DFT results

## AlAs (space group F-43m), recoiling As atom, bonded to 4 Al, 144-atom cell at 0 K, kicked along [-0.08 -1 -0.75], 33° from pointing at a bonded neighbour, on a line that passes 0.6 Å from the As atom 4.0 Å ahead, one trajectory after a recoil of 46.9 eV
r2SCAN molecular dynamics results
residual Al vacancy count: 1
residual As vacancy count: 1
number of surviving interstitials, off-site atoms and antisites: 3
number of replacement atoms (excluding antisites): 3
final displacement of the primary knock-on atom: 4.1 Å